| Formula | Case | Theory | Work function Φ [eV] |
|---|---|---|---|
| L21 VNi2Al (110) surface | thickness t = 10.1 Å | HSE | 4.6 |